Simulation summary

optB86b-vdW run on CaPdSi₃ [Cmmm, no. 65] finished: DOS within ~0.2 eV of E_F = 0.325 states/eV per atom
DFT (LDA) run on Hf3Nb3Ge2Si [P-62m] finished: DOS within ~0.2 eV of E_F = 0.579 states/eV per atom